Calculated properties

## trigonal GeSc3SbSe7 (P3m1)
HSEsol results
computed min. direct gap: 1.318 eV

## trigonal AuGaSe2 (P3m1)
TPSS results
electronic DOS in a window of about ±0.2 eV centered on the Fermi energy: 0.229 states/eV per atom
average v_F: 3.725 10⁵ m/s